{"compound": "melt-quenched amorphous BN (atomic ratio B:N = 55:45, density 2.973 g/cm³)", "method": "r2SCAN+rVV10", "remark": "a learned potential made the glass", "mean coordination number": 3.73, "average nearest-neighbor bond length [Å]": 1.556, "formation energy relative to the pure elements [eV atom⁻¹]": -0.812, "hydrostatic pressure [GPa]": 6.9}